When a bilayer of α-In2Se3 (fourfold side up) on α-In2Se3 (fourfold side down) in AbBcA AcBbA stacking (at -2% biaxial strain, sites lettered from the bottom, anions in capitals) is calculated with HSE06-D3(BJ) on r²SCAN+rVV10 geometries (remark: not checked against measurements; a layer's own planes slip at some shifts, so it may keep its form only by symmetry; sensitive to the layer spacing, which this method didn't relax), the energy relative to AbBcA BaCcB stacking is 147.60 meV per unit cell.

We ran optB86b-vdW on a bilayer of α-In2Se3-type In2S3 (fourfold side up) on α-In2Se3-type In2S3 (fourfold side down) midway between AbBcA BaCcB and AbBcA CbAaC stacking (stacking notation starts at the bottom, capitals mark anions) (remark: not checked against measurements; a layer's own planes slip at some shifts, so it may keep its form only by symmetry; sensitive to the choice of valence shells) and found that its energy relative to AbBcA BaCcB stacking is 22.44 meV per unit cell and its interlayer spacing between the facing atomic planes is 3.042 Å.